Crystal, Symmetry, Case, Method, Remark, Result, lab value
galena (lead sulfide), #225, "(110) surface, film 10.4 angstroms in thickness", r2SCAN, -, electron affinity 4.19 eV, PbS (Fm-3m): electron affinity = 4.6 eV (300 K)
FeNbGe₂, #129, "Ti_Nb, 1 of 8 replaced", r2SCAN, -, density of states within about 0.4 eV of the Fermi level 0.364 states/eV per atom; spin polarisation near the Fermi level -29.62 %; net spin moment of the cell 23.26 μB; largest spin moment on one atom 2.881 μB, -
YInSn, #156, "(11-20) surface, film 9.1 angstroms in thickness", PBEsol, -, surface energy 0.57 J/m², -
MgAuCu₂, #123, "neutral Mg_Au, supercell of 32 atoms", AM05, -, density of states within about 0.4 eV of the Fermi level 0.302 states/eV per atom, -
FeRu₄CoAl₆, #38, -, HSE06, not the ground state, net magnetic moment 0.31 μB per atom, -
Cd₃ZnTe₄, #6, "neutral Cd_Zn, supercell size: 32 atoms, reference: pure elements", r2SCAN, -, formation energy -0.09 eV, -
ZrNbMo₂Cr₄C₄, #107, -, r2SCAN+rVV10, -, volume 11.4 Å³ per atom, -
Sr₃Ga₄, #71, "(010) surface, film 7.1 angstroms in thickness", r2SCAN, -, mean distance to the nearest neighbour 2.855 Å; distance between the film's outermost nuclei 4.790 Å; shortest distance between two atoms 2.521 Å, -
La₃PAs₂, #71, "(001) surface, film 12.9 angstroms in thickness", PBEsol, -, density of states within about 0.2 eV of the Fermi level 0.252 states/eV per atom, -
Ca3Pd2Ag, P4/mmm, "(110) surface, 7.5 Å film", HISS, doubtful, density of states within about 0.2 eV of the Fermi level 0.313 states/eV per atom, -
YSc3Zn8, P3m1, "neutral Zn-on-Sc antisite (next to 3 Sc, 1 Y and 12 Zn), 36-atom cell", r2SCAN, -, mean outward shift of the defect site's first shell of neighbours -0.010 Å; largest shift of a host atom 0.177 Å, -
Zr₂BN, #63, -, r2SCAN, -, volume 12.9 Å³ per atom, -